First-principles data

When orthorhombic Cu₂Al (space group Cmcm) is calculated with DFT-r2SCAN, the plasma frequency is 7.74 eV, the Fermi-surface rms average of vF is 11.1 ×10⁵ m/s, the figure of merit ρ0λ is 9.32 ×10⁻¹⁶ Ω m², the plasma frequency along the direction where it is lowest is 7.32 eV, the ωp,max is 8.27 eV and the ρλ product along the best axis is 8.29 ×10⁻¹⁶ Ω m².